At the DD-RSH-CAM level, Cr on Sb's site in stibnite Sb2S3 (Pnma) (on the 4c site with 5 S neighbours at a mean 2.70 Å) shows a distance from the Cr atom to its nearest neighbour, S (charge 0) of 2.29 Å, a displacement of the Cr atom from the lattice site (charge 0) of 0.39 Å, a distance from the Cr atom to its nearest neighbour, S (charge -1) of 2.53 Å, a displacement of the Cr atom from the lattice site (charge -1) of 0.26 Å, a distance from the Cr atom to its nearest neighbour, S (charge -2) of 2.37 Å and a displacement of the Cr atom from the lattice site (charge -2) of 0.35 Å.